Relaxed structures from a DFT study of F on C's site at the Si core of the Lomer edge dislocation in SiC (F-43m)

They can include metastable forms and reference structures, such as a clean host or a free molecule. Learned potentials proposed many of the starting structures, and made any amorphous part.

The defect in the dipole's cell (C279FSi280, charge +2, net moment 1 μB), relaxed in r2SCAN:
560
Lattice="15.3561 -15.482 -1.5404 15.3562 15.482 1.5401 0 0 12.3218" pbc="T T T"
Si 15.296 -13.823 0.001
C 13.909 -12.65 0
C 16.957 -12.724 -0.001
Si 15.741 -9.392 0.002
Si 18.818 -9.429 0.006
Si 12.734 -9.316 0.001
Si 9.728 -9.204 0
C 14.275 -8.261 0.001
C 17.31 -8.3 0.001
C 20.422 -8.336 0.005
C 8.188 -8.19 0
C 11.269 -8.203 0
Si 6.651 -5.162 0.001
Si 9.728 -5.16 0.001
Si 12.74 -5.073 0.001
Si 15.741 -4.993 0.001
Si 18.825 -4.943 0.002
Si 21.967 -4.869 0.002
Si 25.118 -4.872 0.002
C 8.188 -4.171 0
C 5.176 -4.057 0.001
C 11.2 -4.057 0
C 14.176 -3.915 0.002
C 17.223 -3.863 0.001
C 20.344 -3.789 0.001
C 26.743 -3.791 0.001
C 23.544 -3.69 0.001
Si 7.038 -1.042 -0.005
Si 9.361 -1.039 0
Si 4.094 -0.743 0.02
Si 12.271 -0.727 0.019
Si 1.08 -0.606 0.005
Si 15.286 -0.597 0.001
Si 18.374 -0.519 0.001
Si 28.711 -0.521 0.001
Si 21.557 -0.362 0
Si 25.529 -0.363 0
C 10.595 0.306 0.035
C 15.061 -14.908 1.54
Si 14.067 -11.562 1.541
Si 17.114 -11.629 1.542
C 18.755 -10.556 1.54
C 15.661 -10.487 1.54
C 12.675 -10.371 1.54
Si 8.188 -7.181 1.541
Si 11.272 -7.184 1.541
Si 14.287 -7.194 1.541
Si 17.325 -7.188 1.542
Si 20.43 -7.187 1.546
Si 23.543 -7.191 1.546
C 6.641 -6.171 1.541
C 9.734 -6.171 1.541
C 12.778 -6.116 1.541
C 15.791 -6.084 1.542
C 18.867 -6.07 1.542
C 21.988 -6.029 1.542
Si 8.19 -3.172 1.541
Si 5.252 -3.023 1.543
Si 11.133 -3.023 1.542
Si 14.064 -2.84 1.548
Si 17.11 -2.762 1.542
Si 20.263 -2.663 1.541
Si 26.823 -2.665 1.541
Si 23.543 -2.531 1.541
C 6.77 -2.04 1.536
C 9.609 -2.047 1.539
C 15.481 -1.679 1.542
C 18.57 -1.614 1.541
C 28.519 -1.615 1.541
C 21.777 -1.478 1.54
C 25.312 -1.479 1.541
Si 6.194 1.448 1.535
Si 10.214 1.412 1.525
Si 3.019 1.592 1.545
Si 13.363 1.584 1.539
Si 16.436 1.657 1.54
Si 19.448 1.758 1.54
Si 27.64 1.759 1.54
Si 22.257 2.088 1.54
Si 24.831 2.088 1.54
C 8.161 2.429 1.462
C 4.759 2.662 1.538
C 11.618 2.656 1.537
C 14.777 2.756 1.54
C 17.824 2.831 1.54
C 20.704 3.051 1.54
C 26.385 3.051 1.54
C 23.545 3.325 1.54
Si 12.912 6.043 1.543
Si 15.99 6.086 1.541
Si 18.997 6.164 1.541
Si 22.004 6.277 1.541
C 8.187 7.124 1.544
C 11.304 7.136 1.543
C 14.419 7.178 1.541
C 17.457 7.22 1.541
C 20.462 7.279 1.541
Si 18.994 10.406 1.542
Si 12.903 10.533 1.542
Si 15.989 10.484 1.542
C 14.507 11.616 1.542
C 17.556 11.566 1.544
C 3.909 -1.781 1.556
C 12.475 -1.785 1.554
Si 6.604 5.993 1.564
Si 9.765 5.979 1.559
Si 15.304 -13.821 3.08
C 13.913 -12.651 3.081
C 16.964 -12.724 3.08
Si 15.743 -9.394 3.08
Si 18.822 -9.434 3.08
Si 12.735 -9.317 3.08
Si 9.728 -9.205 3.08
C 14.276 -8.263 3.08
C 17.313 -8.303 3.08
C 20.43 -8.347 3.081
C 8.188 -8.191 3.08
C 11.269 -8.204 3.08
Si 6.651 -5.161 3.082
Si 9.726 -5.159 3.081
Si 12.738 -5.074 3.082
Si 15.74 -4.993 3.083
Si 18.823 -4.942 3.081
Si 21.967 -4.869 3.081
Si 25.119 -4.871 3.081
C 8.187 -4.169 3.081
C 5.179 -4.056 3.082
C 11.199 -4.058 3.082
C 14.175 -3.916 3.085
C 17.221 -3.862 3.081
C 20.343 -3.788 3.081
C 26.745 -3.79 3.081
C 23.544 -3.689 3.081
Si 7.043 -1.033 3.078
Si 9.344 -1.039 3.079
Si 4.167 -0.681 3.084
Si 12.22 -0.692 3.082
Si 1.111 -0.59 3.082
Si 15.267 -0.591 3.081
Si 18.366 -0.517 3.081
Si 28.722 -0.518 3.081
Si 21.555 -0.361 3.08
Si 25.533 -0.362 3.08
C 5.9 0.387 3.074
C 10.487 0.377 3.079
C 2.792 0.512 3.08
C 13.588 0.509 3.081
C 16.674 0.574 3.081
C 19.768 0.673 3.081
C 27.322 0.673 3.08
C 22.727 1.072 3.08
C 24.362 1.071 3.08
Si 8.182 3.601 3.082
Si 4.895 3.771 3.086
Si 11.479 3.762 3.082
Si 14.618 3.849 3.081
Si 17.664 3.918 3.081
Si 20.612 4.102 3.08
Si 26.476 4.103 3.081
Si 23.544 4.29 3.08
C 6.59 4.795 3.079
C 9.779 4.786 3.077
C 12.974 4.921 3.08
C 16.071 4.993 3.081
C 19.056 5.11 3.081
C 22.015 5.273 3.08
C 25.074 5.273 3.08
Si 11.297 8.287 3.085
Si 14.405 8.288 3.082
Si 17.445 8.285 3.082
Si 20.46 8.296 3.081
C 12.862 9.406 3.082
C 15.94 9.397 3.083
C 18.954 9.366 3.082
C 9.743 9.451 3.082
Si 17.669 12.64 3.088
Si 14.619 12.715 3.083
C 16.252 13.801 3.085
C 15.061 -14.908 4.621
Si 14.067 -11.562 4.62
Si 17.114 -11.629 4.619
C 18.755 -10.556 4.621
C 15.661 -10.487 4.621
C 12.675 -10.371 4.621
Si 8.188 -7.182 4.621
Si 11.271 -7.185 4.621
Si 14.287 -7.195 4.62
Si 17.325 -7.19 4.619
Si 20.431 -7.187 4.615
Si 23.543 -7.191 4.616
C 6.642 -6.173 4.621
C 9.733 -6.172 4.621
C 12.778 -6.118 4.621
C 15.792 -6.086 4.62
C 18.867 -6.071 4.619
C 21.988 -6.029 4.619
Si 8.189 -3.168 4.621
Si 5.253 -3.015 4.621
Si 11.129 -3.019 4.621
Si 14.053 -2.83 4.621
Si 17.106 -2.76 4.621
Si 20.262 -2.662 4.62
Si 26.826 -2.665 4.62
Si 23.543 -2.531 4.62
C 6.771 -2.037 4.621
C 9.609 -2.043 4.621
C 3.928 -1.758 4.621
C 12.454 -1.765 4.621
C 15.473 -1.675 4.621
C 18.566 -1.612 4.621
C 28.524 -1.613 4.621
C 21.776 -1.478 4.621
C 25.313 -1.479 4.621
Si 6.229 1.442 4.621
Si 10.16 1.432 4.621
Si 3.037 1.598 4.621
Si 13.343 1.592 4.621
Si 16.429 1.659 4.621
Si 19.445 1.759 4.621
Si 27.643 1.759 4.621
Si 22.256 2.088 4.621
Si 24.832 2.088 4.621
C 8.18 2.411 4.621
C 4.776 2.659 4.621
C 11.601 2.656 4.621
C 14.769 2.756 4.621
C 17.82 2.83 4.621
C 20.703 3.051 4.621
C 26.386 3.051 4.621
C 23.545 3.325 4.621
Si 6.617 5.962 4.621
Si 9.753 5.955 4.621
Si 12.907 6.04 4.621
Si 15.988 6.085 4.621
Si 18.997 6.164 4.621
Si 22.004 6.276 4.621
C 8.187 7.115 4.621
C 11.298 7.129 4.621
C 14.417 7.176 4.621
C 17.456 7.218 4.621
C 20.462 7.278 4.621
Si 18.996 10.408 4.622
Si 12.906 10.534 4.622
Si 15.993 10.487 4.623
C 14.51 11.618 4.622
C 17.56 11.568 4.626
Si 15.296 -13.823 6.16
C 13.909 -12.65 6.161
C 16.957 -12.724 6.162
Si 15.741 -9.392 6.159
Si 18.818 -9.43 6.155
Si 12.734 -9.316 6.16
Si 9.728 -9.205 6.161
C 14.275 -8.262 6.161
C 17.311 -8.301 6.16
C 20.422 -8.336 6.156
C 8.188 -8.191 6.161
C 11.269 -8.203 6.161
Si 6.651 -5.161 6.16
Si 9.726 -5.16 6.16
Si 12.738 -5.074 6.16
Si 15.74 -4.994 6.158
Si 18.824 -4.943 6.159
Si 21.967 -4.869 6.159
Si 25.119 -4.871 6.159
C 8.187 -4.169 6.16
C 5.179 -4.056 6.159
C 11.199 -4.059 6.159
C 14.175 -3.916 6.156
C 17.222 -3.862 6.16
C 20.343 -3.789 6.16
C 26.745 -3.791 6.16
C 23.544 -3.689 6.16
Si 7.043 -1.033 6.163
Si 9.344 -1.039 6.163
Si 4.167 -0.681 6.158
Si 12.22 -0.692 6.16
Si 1.11 -0.59 6.16
Si 15.268 -0.591 6.161
Si 18.366 -0.517 6.161
Si 28.722 -0.518 6.16
Si 21.555 -0.361 6.161
Si 25.533 -0.362 6.161
C 5.9 0.387 6.168
C 10.487 0.377 6.162
C 2.792 0.512 6.161
C 13.588 0.509 6.161
C 16.674 0.573 6.161
C 19.768 0.673 6.161
C 27.322 0.673 6.161
C 22.727 1.072 6.161
C 24.362 1.071 6.161
Si 8.182 3.601 6.16
Si 4.895 3.771 6.155
Si 11.479 3.762 6.16
Si 14.618 3.849 6.161
Si 17.665 3.918 6.161
Si 20.612 4.102 6.161
Si 26.476 4.103 6.161
Si 23.544 4.29 6.161
C 6.59 4.794 6.163
C 9.779 4.786 6.165
C 12.974 4.921 6.162
C 16.071 4.993 6.161
C 19.057 5.11 6.161
C 22.015 5.273 6.161
C 25.074 5.273 6.161
Si 11.297 8.287 6.157
Si 14.405 8.287 6.16
Si 17.445 8.285 6.16
Si 20.461 8.296 6.161
C 12.862 9.406 6.16
C 15.94 9.395 6.161
C 18.954 9.365 6.161
C 9.743 9.451 6.16
Si 14.626 12.719 6.161
Si 17.683 12.655 6.161
C 16.262 13.808 6.161
C 15.044 -14.912 7.7
Si 14.063 -11.561 7.7
Si 17.105 -11.626 7.695
C 15.658 -10.485 7.701
C 18.751 -10.55 7.7
C 12.674 -10.37 7.701
Si 8.188 -7.181 7.701
Si 11.272 -7.184 7.701
Si 14.287 -7.194 7.701
Si 17.324 -7.188 7.7
Si 20.43 -7.184 7.698
Si 23.543 -7.185 7.696
C 6.641 -6.171 7.7
C 9.734 -6.171 7.701
C 12.778 -6.116 7.701
C 15.791 -6.084 7.7
C 18.867 -6.07 7.7
C 21.988 -6.028 7.7
Si 8.19 -3.172 7.701
Si 5.251 -3.023 7.699
Si 11.133 -3.023 7.699
Si 14.064 -2.84 7.694
Si 17.11 -2.763 7.7
Si 20.263 -2.663 7.7
Si 26.823 -2.666 7.7
Si 23.543 -2.532 7.7
C 6.77 -2.04 7.705
C 9.609 -2.047 7.703
C 3.909 -1.781 7.686
C 12.475 -1.785 7.687
C 15.482 -1.68 7.699
C 18.571 -1.614 7.7
C 28.518 -1.615 7.7
C 21.778 -1.479 7.701
C 25.311 -1.48 7.701
Si 6.194 1.448 7.707
Si 10.214 1.412 7.717
Si 3.019 1.592 7.696
Si 13.363 1.583 7.702
Si 16.436 1.657 7.702
Si 19.448 1.758 7.701
Si 27.64 1.759 7.701
Si 22.257 2.088 7.701
Si 24.831 2.088 7.701
C 4.759 2.662 7.703
C 11.618 2.656 7.705
C 14.777 2.756 7.702
C 17.824 2.831 7.701
C 20.704 3.051 7.701
C 26.385 3.051 7.701
C 23.545 3.325 7.701
Si 6.604 5.993 7.677
Si 9.765 5.979 7.682
Si 12.912 6.043 7.699
Si 15.99 6.086 7.7
Si 18.998 6.164 7.701
Si 22.004 6.277 7.701
C 8.187 7.123 7.698
C 11.304 7.136 7.699
C 14.419 7.177 7.7
C 17.457 7.219 7.7
C 20.463 7.278 7.701
Si 18.996 10.408 7.7
Si 12.905 10.533 7.699
Si 15.992 10.486 7.699
C 14.51 11.617 7.699
C 17.56 11.568 7.696
C 8.161 2.429 7.78
Si 8.174 3.796 9.096
Si 15.271 -13.83 9.241
C 16.926 -12.716 9.241
C 13.899 -12.648 9.241
Si 15.741 -9.392 9.241
Si 18.819 -9.428 9.241
Si 12.734 -9.316 9.241
Si 9.728 -9.204 9.241
C 14.275 -8.261 9.241
C 17.311 -8.3 9.241
C 20.424 -8.337 9.241
C 8.188 -8.19 9.241
C 11.269 -8.203 9.241
Si 6.651 -5.162 9.241
Si 9.727 -5.16 9.241
Si 12.74 -5.073 9.241
Si 15.741 -4.993 9.24
Si 18.825 -4.943 9.241
Si 21.967 -4.869 9.241
Si 25.118 -4.871 9.241
C 8.188 -4.171 9.241
C 5.176 -4.057 9.241
C 11.2 -4.058 9.241
C 14.176 -3.915 9.239
C 17.223 -3.863 9.241
C 20.344 -3.789 9.241
C 26.743 -3.791 9.241
C 23.544 -3.69 9.241
Si 7.038 -1.042 9.246
Si 9.361 -1.039 9.241
Si 4.094 -0.743 9.222
Si 12.271 -0.728 9.222
Si 1.08 -0.606 9.237
Si 15.287 -0.597 9.24
Si 18.374 -0.519 9.241
Si 28.711 -0.521 9.24
Si 21.557 -0.362 9.241
Si 25.529 -0.363 9.241
C 5.818 0.331 9.215
C 10.595 0.305 9.207
C 2.757 0.493 9.234
C 13.621 0.497 9.239
C 16.689 0.57 9.241
C 19.774 0.672 9.241
C 27.315 0.672 9.241
C 22.728 1.072 9.241
C 24.361 1.071 9.241
Si 4.879 3.782 9.217
Si 11.505 3.754 9.239
Si 14.629 3.848 9.241
Si 17.669 3.918 9.241
Si 20.614 4.102 9.241
Si 26.474 4.103 9.241
Si 23.544 4.29 9.241
C 6.576 4.832 9.232
C 9.785 4.808 9.241
C 12.98 4.926 9.241
C 16.076 4.996 9.241
C 19.059 5.112 9.241
C 22.015 5.274 9.241
C 25.073 5.274 9.241
Si 11.297 8.289 9.239
Si 14.406 8.288 9.24
Si 17.445 8.285 9.24
Si 20.461 8.296 9.241
C 12.862 9.406 9.241
C 15.94 9.397 9.24
C 18.954 9.366 9.24
C 9.742 9.452 9.24
Si 17.668 12.64 9.234
Si 14.619 12.715 9.239
C 16.251 13.8 9.237
C 15.044 -14.912 10.783
Si 14.063 -11.561 10.783
Si 17.105 -11.626 10.788
C 15.657 -10.485 10.782
C 18.751 -10.55 10.782
C 12.674 -10.37 10.782
Si 8.188 -7.181 10.782
Si 11.272 -7.184 10.782
Si 14.287 -7.194 10.782
Si 17.324 -7.188 10.782
Si 20.43 -7.184 10.785
Si 23.543 -7.185 10.786
C 6.641 -6.172 10.782
C 9.734 -6.171 10.782
C 12.779 -6.116 10.782
C 15.791 -6.083 10.782
C 18.867 -6.07 10.782
C 21.988 -6.028 10.783
Si 8.191 -3.175 10.782
Si 5.247 -3.027 10.782
Si 11.135 -3.021 10.782
Si 14.066 -2.84 10.782
Si 17.113 -2.764 10.782
Si 20.264 -2.664 10.782
Si 26.821 -2.667 10.782
Si 23.542 -2.532 10.782
C 6.768 -2.043 10.782
C 9.608 -2.044 10.782
C 3.903 -1.784 10.782
C 12.475 -1.78 10.782
C 15.486 -1.681 10.782
C 18.573 -1.615 10.782
C 28.515 -1.616 10.782
C 21.778 -1.479 10.782
C 25.31 -1.48 10.782
Si 5.691 1.21 10.782
Si 10.508 1.27 10.781
Si 2.912 1.548 10.782
Si 13.42 1.576 10.782
Si 16.455 1.655 10.782
Si 19.455 1.758 10.782
Si 27.633 1.757 10.782
Si 22.258 2.089 10.782
Si 24.83 2.088 10.782
C 4.714 2.697 10.782
C 11.716 2.657 10.782
C 14.812 2.756 10.782
C 17.836 2.831 10.782
F 8.07 3.024 10.784
C 20.708 3.052 10.782
C 26.382 3.053 10.782
C 23.545 3.326 10.782
Si 6.611 6.002 10.782
Si 9.756 5.988 10.782
Si 12.911 6.044 10.782
Si 15.99 6.086 10.782
Si 18.998 6.165 10.782
Si 22.004 6.277 10.782
C 8.186 7.129 10.782
C 11.301 7.135 10.782
C 14.419 7.178 10.781
C 17.457 7.22 10.781
C 20.463 7.279 10.781
Si 18.994 10.406 10.781
Si 12.904 10.533 10.781
Si 15.989 10.484 10.78
C 14.507 11.616 10.78
C 17.556 11.566 10.778
C 5.818 0.331 12.348
C 2.757 0.493 12.329
C 13.621 0.497 12.324
C 16.689 0.57 12.322
C 19.774 0.672 12.322
C 27.315 0.672 12.322
C 22.728 1.072 12.322
C 24.361 1.071 12.322
Si 4.879 3.782 12.346
Si 11.505 3.754 12.325
Si 14.629 3.848 12.322
Si 17.669 3.918 12.322
Si 20.614 4.103 12.322
Si 26.474 4.103 12.322
Si 23.544 4.29 12.322
C 6.576 4.832 12.331
C 9.785 4.808 12.323
C 12.98 4.926 12.322
C 16.076 4.996 12.322
C 19.059 5.112 12.322
C 22.015 5.274 12.322
C 25.073 5.274 12.322
Si 11.297 8.289 12.324
Si 14.405 8.288 12.322
Si 17.444 8.285 12.322
Si 20.46 8.296 12.322
C 12.862 9.406 12.322
C 15.94 9.397 12.322
C 18.953 9.366 12.322
C 9.742 9.452 12.323
Si 17.662 12.634 12.322
Si 14.614 12.712 12.322
C 16.246 13.798 12.322
Si 8.174 3.796 12.466
